First-principles data

formula & symmetry & functional & result \\
\hline
Y3Rh9Ga3Si2 & P-62m & r²SCAN & interband part of Im ε(ω) at a photon energy of 3 eV 12; interband part of Im ε(ω) at a photon energy of 5 eV 9.4 \\
CePdP & P6₃/mmc, hexagonal & r²SCAN & interband part of Im ε(ω) at a photon energy of 3 eV 12; interband part of Im ε(ω) at a photon energy of 5 eV 9.2 \\
LaIr₃AuB & P6/mmm, hexagonal & r²SCAN & interband part of Im ε(ω) at a photon energy of 0.5 eV 75; interband part of Im ε(ω) at a photon energy of 0.75 eV 45; interband part of Im ε(ω) at a photon energy of 1 eV 36; interband part of Im ε(ω) at a photon energy of 1.25 eV 34; interband part of Im ε(ω) at a photon energy of 1.5 eV 31; interband part of Im ε(ω) at a photon energy of 2 eV 14 \\
CaNi₂As₂ & I4/mmm, tetragonal & r²SCAN & interband part of Im ε(ω) at a photon energy of 0.5 eV 36; interband part of Im ε(ω) at a photon energy of 0.75 eV 19; interband part of Im ε(ω) at a photon energy of 1 eV 12; interband part of Im ε(ω) at a photon energy of 1.25 eV 19; interband part of Im ε(ω) at a photon energy of 1.5 eV 14; interband part of Im ε(ω) at a photon energy of 2 eV 15 \\
Ti₂Pd₅Pt₅ & C2/m, monoclinic & r²SCAN & interband part of Im ε(ω) at a photon energy of 0.5 eV 84; interband part of Im ε(ω) at a photon energy of 0.75 eV 66; interband part of Im ε(ω) at a photon energy of 1 eV 57; interband part of Im ε(ω) at a photon energy of 1.25 eV 47; interband part of Im ε(ω) at a photon energy of 1.5 eV 45; interband part of Im ε(ω) at a photon energy of 2 eV 38 \\
Ba₂Zn₂Al & C2/m, monoclinic & r²SCAN & interband part of Im ε(ω) at a photon energy of 0.5 eV 53; interband part of Im ε(ω) at a photon energy of 0.75 eV 35; interband part of Im ε(ω) at a photon energy of 1 eV 26; interband part of Im ε(ω) at a photon energy of 1.25 eV 21; interband part of Im ε(ω) at a photon energy of 1.5 eV 16; interband part of Im ε(ω) at a photon energy of 2 eV 12 \\
Rh₆PtZn & C2/m, monoclinic & r²SCAN & interband part of Im ε(ω) at a photon energy of 0.5 eV 216; interband part of Im ε(ω) at a photon energy of 0.75 eV 161; interband part of Im ε(ω) at a photon energy of 1 eV 120; interband part of Im ε(ω) at a photon energy of 1.25 eV 83; interband part of Im ε(ω) at a photon energy of 1.5 eV 58; interband part of Im ε(ω) at a photon energy of 2 eV 30 \\
NbNi₈ & I4/mmm, tetragonal & r²SCAN & interband part of Im ε(ω) at a photon energy of 0.5 eV 90; interband part of Im ε(ω) at a photon energy of 0.75 eV 55; interband part of Im ε(ω) at a photon energy of 1 eV 49; interband part of Im ε(ω) at a photon energy of 1.25 eV 47; interband part of Im ε(ω) at a photon energy of 1.5 eV 40; interband part of Im ε(ω) at a photon energy of 2 eV 32 \\
InTi₃Se₆ & P3̄m1, trigonal & r2SCAN+rVV10 & interband part of Im ε(ω) at a photon energy of 0.5 eV 16; interband part of Im ε(ω) at a photon energy of 0.75 eV 21; interband part of Im ε(ω) at a photon energy of 1 eV 17; interband part of Im ε(ω) at a photon energy of 1.25 eV 14; interband part of Im ε(ω) at a photon energy of 1.5 eV 17; interband part of Im ε(ω) at a photon energy of 2 eV 11 \\
BaSrPt2Sn4 & Amm2 & r²SCAN & interband part of Im ε(ω) at a photon energy of 0.5 eV 29; interband part of Im ε(ω) at a photon energy of 0.75 eV 29; interband part of Im ε(ω) at a photon energy of 1 eV 21; interband part of Im ε(ω) at a photon energy of 1.25 eV 13; interband part of Im ε(ω) at a photon energy of 1.5 eV 12; interband part of Im ε(ω) at a photon energy of 2 eV 13 \\
ZrTi₂H₄ & Fd3̄m, cubic & r²SCAN & interband part of Im ε(ω) at a photon energy of 3 eV 7.8; interband part of Im ε(ω) at a photon energy of 5 eV 3.2 \\
Mg₃NiAg₂In₃ & P6̄2m, hexagonal & r²SCAN & interband part of Im ε(ω) at a photon energy of 3 eV 10; interband part of Im ε(ω) at a photon energy of 5 eV 3.1 \\
Pd₂CuZn₃Al₃ & P6̄2m, hexagonal & r²SCAN & interband part of Im ε(ω) at a photon energy of 0.5 eV 84; interband part of Im ε(ω) at a photon energy of 0.75 eV 63; interband part of Im ε(ω) at a photon energy of 1 eV 43; interband part of Im ε(ω) at a photon energy of 1.25 eV 26; interband part of Im ε(ω) at a photon energy of 1.5 eV 33; interband part of Im ε(ω) at a photon energy of 2 eV 23 \\
LaRu3Si7 & R-3c & r²SCAN & interband part of Im ε(ω) at a photon energy of 0.5 eV 54; interband part of Im ε(ω) at a photon energy of 0.75 eV 34; interband part of Im ε(ω) at a photon energy of 1 eV 24; interband part of Im ε(ω) at a photon energy of 1.25 eV 16; interband part of Im ε(ω) at a photon energy of 1.5 eV 8.4; interband part of Im ε(ω) at a photon energy of 2 eV 15 \\
Co₃AuAl₄ & P4/mmm, tetragonal & r²SCAN & interband part of Im ε(ω) at a photon energy of 0.5 eV 27; interband part of Im ε(ω) at a photon energy of 0.75 eV 13; interband part of Im ε(ω) at a photon energy of 1 eV 9.8; interband part of Im ε(ω) at a photon energy of 1.25 eV 8.8; interband part of Im ε(ω) at a photon energy of 1.5 eV 7.1; interband part of Im ε(ω) at a photon energy of 2 eV 9.9 \\
La2HfPd9 & P4/mmm & r²SCAN & interband part of Im ε(ω) at a photon energy of 0.5 eV 18; interband part of Im ε(ω) at a photon energy of 0.75 eV 9.1; interband part of Im ε(ω) at a photon energy of 1 eV 4.2; interband part of Im ε(ω) at a photon energy of 1.25 eV 3.2; interband part of Im ε(ω) at a photon energy of 1.5 eV 3.4; interband part of Im ε(ω) at a photon energy of 2 eV 26 \\